Simulation summary

Crystal  Space group  Case  Functional  Remark  Result
Ba2MgF6  P-3m1  -  HSE06@PBE  -  calculated bandgap 7.16 eV
W3C  Pnma  -2.4% biaxial strain in the (010) plane  MACE-MPA-0 (machine-learned potential)  -  volume 13.0 Å³/atom
InSbSTe$_{2}$  -  2D form  HSE06  doubtful  CBM depth below vacuum 4.95 eV
lanthanum disilicide  P4$_{1}$32  -  PBEsol  -  volume 21.5 Å³/atom
ordered Hf$_{0.4}$Zr$_{0.6}$N  R$\bar{3}$m  [010] axis strained uniaxially by -0.5%  PET-OMAD-S (machine-learned potential)  -  strain energy 0.288 meV atom⁻¹; uniaxial stress (+ tensile, − compressive) -1.593 GPa
hafnium tungsten nitride (HfWN$_{2}$)  P$\bar{6}$m2  (0001) biaxial strain, ε = -1.2%  r2SCAN  -  volume 10.6 Å³/atom
intermetallic K$_{4}$AgAuBi$_{2}$  C2/m  (100) biaxial strain, ε = +1%  PBEsol  -  volume 34.8 Å³/atom
Ag$_{3}$Bi$_{2}$SbS$_{6}$  P$\bar{3}$m1  -  SevenNet-0 (machine-learned potential)  -  formation energy -0.21 eV/atom
CsCl-type cobalt aluminide  -  -  AM05  -  mean density of states in a window of roughly ±0.2 eV centred on E$_{F}$ 0.410 states/eV per atom; Fermi-surface average of v$_{F}$ 2.949 10⁵ m/s
Ge$_{3}$STe$_{2}$  P$\bar{3}$m1  -  PET-OMAD-S (machine-learned potential)  -  formation energy -0.13 eV/atom
NbMoS$_{3}$Se  -  2D form, -0.5% equibiaxial in-plane strain  LDA  doubtful  work function φ 6.20 eV
intermetallic CoRuAl$_{2}$  P4/mmm  -  PET-OMat-S (machine-learned potential)  -  compression modulus 180 GPa
ordered YSc$_{0.75}$In$_{0.25}$N$_{2}$  P2/m  -  AM05  -  calculated bandgap 0.30 eV
ordered Ge$_{0.625}$Sn$_{0.375}$  P3m1  [0001] axis strained uniaxially by -3.6%  GFN1-xTB (tight binding)  -  strain energy 10.53 meV atom⁻¹; uniaxial stress (+ tensile, − compressive) -3.442 GPa
hafnium orthosilicate  P$\bar{3}$m1  in the unit cell of TiSiO$_{4}$  r2SCAN  -  mean nearest-neighbour distance 1.683 angstrom; avg. NN distance at the Hf site (4 neighbors) 1.840 angstrom
aluminum indium gallium arsenide (Al$_{2}$InGa$_{3}$As$_{6}$)  P31m  (0001) biaxial strain, ε = +0.8%  PBE+D3(BJ)  -  directional harmonic mean hole mass ⟨1/m$_{h}$*⟩⁻¹ 0.115 m_0